DFT results

| Crystal | Space group | Case | Functional | Strain energy [meV atom⁻¹] | Mean in-plane stress (negative in compression) [GPa] |
|---|---|---|---|---|---|
| Mo₂Ni | I4/mcm, No. 140 | +0.8% biaxial strain in the (001) plane | EAM (force field) | 2.600 | 3.647 |
| RuO₄ | C2/c, No. 15 | +2% biaxial strain in the (001) plane | r²SCAN+D3(BJ) | 0.734 | 0.617 |